Simulation summary

| Formula | Case | Theory | Remark | Result |
|---|---|---|---|---|
| clean Co(0001) surface | Ga atom (bonded to 3 C, and to 3 Co of the surface) of intact adsorbed GaMe3, 1.19 nm⁻² coverage | r2SCAN ΔSCF on r2SCAN+rVV10 geometries | its lab check passed, but had no case like this; its calibration, in a metal, may not carry over; at best metastable, as a reacted form is lower | Ga 2p3/2 BE (vs. EF, one-point calibration to experiment) 1115.70 eV |
| a-InGaZnO₄ model prepared by cooling at 3 K/ps | Ga atom (bonded to 4 O; 3.92 Å from the defect) at an O vacancy holding one H (charge -1; as H on metal; the missing O was bonded to 2 In and 1 Zn; nearest metals In at 1.8 Å, In at 1.9 Å, Zn at 2.2 Å, Ga at 3.3 Å and Zn at 3.5 Å) | r²SCAN | such values missed their lab check; a learned potential made the glass; it may ionize in a larger cell; metals trap two of the electrons, and in HSE06 such forms are almost never as stable as charge +1 | C_Q(⁷¹Ga) 12.1 MHz; η (EFG) 0.64 |
| Si | Pt–Se defect pair (Pt_Si–Se_Si), charge +1, spin 1/2, about C1 symmetry, nucleus: Si with 3 Si at 2.33 to 2.37 Å and 1 Pt at 2.34 Å, 2.34 Å from the atom with the most spin | PBEsol on HSE06 geometries | sensitive to the k-mesh | net spin within the atom's Voronoi cell 0.087 electrons |
| 3C-SiC | Al–Al defect pair (Al_Si–Al_Si), lowest-energy structure taken separately for each charge | DD-r2SCAN | not checked against measurements | lowest eigenvalue of the elastic dipole tensor in charge state 0 (positive for lattice expansion) 1.4 eV; median of the three elastic dipole tensor eigenvalues for the defect with charge 0 (positive when the crystal tends to expand) 14.0 eV; largest eigenvalue of the defect force-dipole tensor at charge 0 (positive when the defect expands the lattice) 16.6 eV |